DFT results

Within DFT-HSE06, D03 Fe3Ge (uniaxial strain ∥ [111]: -2.4%) is found to have a min. optical phonon freq. at Γ (imag. as negative) of 166.3 cm^-1.

Within vdW-DF3-opt1, Be2Mg2SeTe3 (P-4m2) is found to have a min. optical phonon freq. at Γ (imag. as negative) of 34.70 cm^-1.

Within DFT-PBEsol, TaZnGe2 (P4/mmm) is found to have a min. optical phonon freq. at Γ (imag. as negative) of -68.95 cm^-1.

Mn2N (P63/mmc) (at 2 GPa) was studied in DFT-PBEsol, where its min. optical phonon freq. at Γ (imag. as negative) equals 169.1 cm^-1.